Computed values

free-standing (110) slab of monoclinic (P21/c) Hf₀.₅Zr₀.₅O₂ with 8 cation layers, alternating Hf and Zr planes, 1 H₂O adsorbed per 38 Å² cell on each surface / one-shot HSE06 on r2SCAN+rVV10 orbitals and geometries (remark: this method missed its lab check; sensitive to the arrangement of H; the k-mesh can miss a band edge) / ionisation energy (from the bulk band edge, face with the higher vacuum level) 7.67 eV / ionisation energy (from the bulk band edge, face with the lower vacuum level) 7.58 eV
free-standing (001) slab of monoclinic (P21/c) HfO₂ with 6 cation layers, pristine surfaces, ε_biaxial = -1.5% / HSE06 on r2SCAN+rVV10 geometries (remark: this method missed its lab check; the k-mesh can miss a band edge) / ionisation energy (from the bulk band edge, mean of both faces) 8.64 eV
isolated slab with 8 metal-atom layers built from bulk ferroelectric Pca21 ZrO₂ in the (011) orientation, polar axis c, in-plane lattice relaxed, with areas as cut, with 1 × (OH⁻ added on the positive face and H⁺ added on the negative face) per 38 Å² cell / HSE06 on r2SCAN+rVV10 geometries (remark: not checked against measurements; sensitive to the arrangement of H; the k-mesh can miss a band edge) / ionisation energy (polarization's positive face) 7.82 eV / ionisation energy (polarization's negative face) 6.82 eV / electron affinity (polarization's positive face) 2.66 eV / electron affinity (polarization's negative face) 1.66 eV / calculated band gap (counting any surface states) 5.16 eV